Calculated properties

Within DFT (LDA), the InAl$_4$As$_4$Sb (010) surface (space group Imm2) (8.2-Å-thick slab) is found to have a CBM depth below vacuum of 4.40 eV. Within DFT (PBEsol), the MgCdZn$_2$S$_4$ (11$\bar{2}$0) surface (space group P3m1) (5.9-Å-thick slab) is found to have a CBM depth below vacuum of 3.59 eV. A two-dimensional (2D) nanosheet of YOI (space group P4/nmm) (2 layers thick) was studied in PBE+D3(BJ), where its CBM depth below vacuum equals 2.76 eV. Within HSE06@PBE, the InAl$_2$As$_3$ (11$\bar{2}$0) surface (space group P3m1) (4.1-Å-thick slab) is found to have a CBM depth below vacuum of 3.35 eV. the BaZnO$_2$ (10$\bar{1}$0) surface (space group P3$_1$21) (11.9-Å-thick slab) was studied in DFT (PBEsol), where its CBM depth below vacuum equals 2.32 eV. the GaAlNAs (11$\bar{2}$0) surface (space group P3m1) (5.3-Å-thick slab) was studied in DFT (LDA), where its CBM depth below vacuum equals 4.38 eV. A two-dimensional (2D) nanosheet of beta-GaS (space group P6$_3$/mmc) (4 layers thick) was studied in r2SCAN+D3(BJ), where its CBM depth below vacuum equals 3.96 eV. Within hybrid DFT (HSE06), the BiCuSeO (100) surface (space group P4/nmm) (3.9-Å-thick slab) is found to have a CBM depth below vacuum of 3.17 eV. Within PBE+D3(BJ), a two-dimensional (2D) nanosheet of Bi$_4$O$_4$Cl$_3$Br (space group Amm2) (1 ML) is found to have a CBM depth below vacuum of 4.71 eV. A two-dimensional (2D) nanosheet of 2H-WSSe (1 ML) was studied in PBE+D3(BJ) (remark: doubtful), where its CBM depth below vacuum equals 3.24 eV. The (111) surface of diamond cubic Si (space group Fd-3m) (9.4 Å film, hydrogen-capped) was studied in rSCAN, where its CBM depth below vacuum equals 3.67 eV. Within DFT (PBEsol), the BiSbSTe$_2$ (010) surface (space group Cm) (8.4-Å-thick slab) is found to have a CBM depth below vacuum of 4.16 eV. the orthorhombic InS (001) surface (5.9-Å-thick slab) was studied in DFT (PBE), where its CBM depth below vacuum equals 4.50 eV. The (111) surface of ceria (CeO2) (space group Fm-3m) (6.2 Å film) was studied in hybrid DFT (HSE06), where its CBM depth below vacuum equals 3.56 eV. Measurements on CeO2 (Fm-3m) find an electron affinity of 4 eV (from conduction band minimum versus vacuum). Within DFT (LDA), the zinc-blende SnC (110) surface (space group F$\bar{4}$3m) (film thickness: 3.6 Å, termination: H) is found to have a CBM depth below vacuum of 2.02 eV. A two-dimensional (2D) nanosheet of SnGeSSe (space group P2$_1$/m) (2 layers thick) was studied in DFT (LDA) (remark: doubtful: the k-points may have missed a band edge, or a crossing of bands), where its CBM depth below vacuum equals 4.14 eV. Within PW91, the hexagonal GeO$_2$ (0001) surface (11.5-Å-thick slab) is found to have a CBM depth below vacuum of 5.09 eV. The (001) surface of GeSi3 (space group P2/m) (13.4 Å film, hydrogen-capped) was studied in DFT (r2SCAN), where its CBM depth below vacuum equals 3.68 eV. the InGaAlAs$_3$ (11$\bar{2}$0) surface (space group P3m1) (6.2-Å-thick slab) was studied in hybrid DFT (HSE06), where its CBM depth below vacuum equals 4.52 eV. the wurtzite SiGe (10$\bar{1}$0) surface (film thickness: 16.9 Å, termination: H) was studied in SCAN, where its CBM depth below vacuum equals 3.59 eV. Within DFT (PBE), a two-dimensional (2D) nanosheet of HfTiS$_6$ (remark: doubtful) is found to have a CBM depth below vacuum of 4.98 eV. Within DFT (PBE), the MgCd$_2$ZnS$_2$O$_2$ (110) surface (space group Amm2) (5.2-Å-thick slab) is found to have a CBM depth below vacuum of 4.12 eV. Within LAK, the (100) surface plane of N-melilite (Y$_2$Si$_3$N$_4$O$_3$) (7.6-Å-thick slab) is found to have a CBM depth below vacuum of 2.70 eV. Within DFT (PBE), the LiCuClBr (11$\bar{2}$0) surface (space group P3m1) (3.9-Å-thick slab) is found to have a CBM depth below vacuum of 2.57 eV.